Compound; System; Functional; Remark; log10(k∞/cm³ molecule⁻¹ s⁻¹) at 100 °C; log10(k∞/cm³ molecule⁻¹ s⁻¹) at 200 °C; log10(k∞/cm³ molecule⁻¹ s⁻¹) at 300 °C; log10(k∞/cm³ molecule⁻¹ s⁻¹) at 400 °C
gas-phase ligand exchange Ru(C2H5)Cp(CO)2 + AlH(CH3)2 → RuHCp(CO)2 + Al(C2H5)(CH3)2; -; transition-state theory with Eckart tunneling on ωB97M-V//ωB97X-D3(BJ); not checked against measurements; -31.5; -28.2; -25.9; -24.3
the gas-phase protolysis Pt(MeCp)(CH3)3 + N2H4 → Pt(NH2NH)(MeCp)(CH3)2 + CH4; -; transition-state theory with Eckart tunneling on ωB97M-V//ωB97X-D3(BJ); this method missed its lab check on rates; -40.3; -35.2; -31.7; -29.2
gas-phase reaction RuCp2 + SiH(OSiH3)3 → RuHCp + Si(OSiH3)3(cyclo[CHCHCHCHCH]); "second reactant: a molecular model of a hydride; surface modeled: silica"; transition-state theory with Eckart tunneling on PW6B95-D3(BJ)//ωB97X-D3(BJ); "not checked against measurements; in ωB97M-V at 300 °C it's limited by the products' separation, so only an upper bound"; -54.7; -44.7; -38.1; -33.5
vapor-phase conversion of SnCl4 and BH3 into SnHCl3 and BH2Cl by exchange of ligands; -; transition-state theory with Eckart tunneling on PBE0-D3(BJ)//ωB97X-D3(BJ); "not checked against measurements; overstated, as the saddle lies below the reactants"; -11.5; -11.8; -11.9; -11.9
gas-phase reaction SiCl4 + N2H4 → SiCl3NHNH2 + HCl; -; transition-state theory with Eckart tunneling on CCSD(T)//ωB97X-D3(BJ); the same calculation in ωB97M-V missed its lab check on rates; -22.9; -21.0; -19.8; -18.9
gas-phase reaction In(CH3)3 + CH3OH → In(CH3O)(CH3)2 + CH4; -; transition-state theory with Eckart tunneling on CCSD(T)//ωB97X-D3(BJ); "the same calculation in ωB97M-V missed its lab check on rates; its basis overbinds saddles with such heavy atoms, so the barrier is probably too low"; -18.3; -17.6; -17.0; -16.6
gas-phase reaction HfI4 + cyclo[OSiH2OSiH2OSiH2OSiH2] → Hf(OSiH2OSiH2OSiH2OSiH2I)I3; "second reactant: a molecular model of a siloxane ring of four Si; surface modeled: silica"; transition-state theory with Eckart tunneling on r2SCAN-D4//ωB97X-D3(BJ); "not checked against measurements; another of the model's groups binds in the highest saddle, which may lie too low"; -24.9; -23.1; -21.8; -20.8
gas-phase reaction SiCl(CH3)3 + Si(OH)(OSiH3)3 → Si(OH)(CH3)3 + SiCl(OSiH3)3; "second reactant: a molecular model of a lone silanol; surface modeled: silica"; transition-state theory with Eckart tunneling on PBE0-D3(BJ)//ωB97X-D3(BJ); "not checked against measurements; a lower saddle may exist"; -31.3; -28.3; -26.4; -24.9